compound  symmetry  case  functional  remark  result
orthorhombic SrNiAl₂  No. 63  -  DFT (r2SCAN)  -  magnetic moment 0.00 μB/atom
orthorhombic Ti₆InBi  No. 38  (001)-oriented surface  DFT (r2SCAN)  on the Bi side of (001), next to Ti  barrier to splitting adsorbed CO2 in r2SCAN 0.17 eV; energy of CO2's fragments side by side in r2SCAN -3.62 eV
monoclinic MgNi₃Si₂  No. 12  -  DFT (r2SCAN)  -  shear modulus 53 GPa; Young's modulus 141 GPa
tetragonal ordered Ga₀.₅Al₀.₅P  No. 115  -  DFT (r2SCAN)  -  magnetic moment 0.00 μB/atom
orthorhombic Nd₂Nb₃Si₄  No. 62  -  DFT (r2SCAN)  -  volume 19.0 Å³/atom
Ag2Ga2TeS3  C2  -  an optimally tuned hybrid with spin-orbit coupling  -  calculated band gap 2.25 eV
wurtzite-stannite Cu₂MgSiS₄  -  -  derived from a search for surface states (r2SCAN+rVV10)  -  share of the crystal's semilocal gap that the face keeps 100 %
trigonal In₂Al₄O₉  No. 165  -  DFT (r2SCAN)  -  formation energy -2.74 eV/atom
cubic AgCo₂Te₄  No. 227  -  DFT (r2SCAN)  -  density 7.42 g/cm³; energy above competing phases 10 meV/atom; cohesive energy 3.19 eV/atom; states at Fermi level 0.35 per eV per atom
rhombohedral Ba₂PdAl  No. 160  -  r2SCAN+rVV10  the magnetic order is undecided  magnetic moment 0.19 μB/atom
rhombohedral Pd₃Se₄  No. 166  -  DFT (r2SCAN)  -  density 5.01 g/cm³; energy above competing phases 214 meV/atom; cohesive energy 3.35 eV/atom
monoclinic SrMg₁₁Pt  No. 12  -  DFT (r2SCAN)  -  formation energy -0.19 eV/atom
tetragonal TiCu₃  No. 129  (001)-oriented surface  DFT (r2SCAN)  -  surface energy 1.73 J/m2
hexagonal PrNiIn  No. 189  (112̄1)-oriented surface  RPBE  -  adsorption energy of whole H2S in RPBE -0.33 eV
monoclinic Zr₅N₂  No. 15  (510)-oriented surface  DFT-PBEsol  -  work function 3.84 eV
cubic Ta₂MoRe  No. 225  -  DFT (r2SCAN)  -  formation energy -0.39 eV/atom